{"compound": "a free-standing (110) film of 6 cation layers cut from rutile (P42/mnm) TiO2", "system": "2×1 cell, bare, doped with 2 Al for Ti and 1 O vacancy per 38 Å² cell, dopants in the outermost cation layer", "method": "one-shot HSE06 on r2SCAN+rVV10 orbitals and geometries", "remark": "not checked against measurements; one-shot gaps come out too wide in this compound; the k-mesh can miss a band edge", "electron affinity (E_vac − EC), near-dopant face [eV]": 3.97, "E_vac − E_CBM at the far surface [eV]": 4.37, "theoretical VBM–CBM gap (counting any surface states) [eV]": 3.9}
{"compound": "V2N", "space_group": "P-31m", "system": "Ag-on-vanadium substitution", "method": "r2SCAN", "remark": "not checked against measurements", "dissolution energy of Ag with elemental bulk Ag and V as reference states [eV]": 4.37}
{"compound": "freestanding (101)-oriented Hf0.5Zr0.5O2 thin film 8 cation layers thick, cut from the ferroelectric orthorhombic Pca2_1 phase", "system": "c-axis polarization, alternating hafnium and zirconium planes, NH3 uptake of 1 per 37 Å² per side", "method": "PBEsol on r2SCAN+rVV10 geometries", "remark": "not checked against measurements; includes the effect of the field from its faces' net charge; it may have no barrier to the lower form; only metastable", "surface excess energy per unit area relative to the parent crystal and gaseous NH3 at 0 K, averaged over both sides [J m⁻²]": 1.161, "total energy referenced to the bulk monoclinic (P21/c) crystal and isolated NH3 molecules at T = 0 K [meV per cation]": 388.6}
{"compound": "amorphous gallium zinc oxide with an atomic Ga:Zn ratio of 1:1", "system": "O atom (of a hydroxyl; neighbours Zn at 2.01 Å (which has 3 O), Ga at 2.03 Å (4 O), Zn at 2.07 Å (4 O); H at 1.015 Å; 1.01 Å from the defect) at interstitial H (charge -1; as a hydroxyl; nearest metals Zn at 2.4 Å, Zn at 2.5 Å, Ga at 2.6 Å, Zn at 2.7 Å and Ga at 2.9 Å)", "method": "r2SCAN", "remark": "not checked against measurements; a learned potential made the glass; metals trap two of the electrons; without the cell's charged background, about 0.2 eV higher per unit of positive charge; with the core hole its sign may differ", "initial-state ΔBE(O 1s) vs. the O mean in the defect-free film [eV]": 0.21, "initial-state oxygen 1s core-electron binding energy minus that of the same atom without the defect [eV]": 0.00}